Computed values

| Crystal | Symmetry | Theory | Minimum splitting between the top two valence bands near the VBM [eV] | m$_{h}$* along the lightest direction [m0] | Effective hole mass m$_{h}$* along the direction of largest mass [m0] | Magnitude of the exchange splitting of the valence band edge [eV] | VB1–VB2 splitting at the VBM [eV] |
|---|---|---|---|---|---|---|---|
| LiHgAsO$_{4}$ | I$\bar{4}$ | r2SCAN | 0.30 | 7.77 | 9.43 | 0.00 | 0.42 |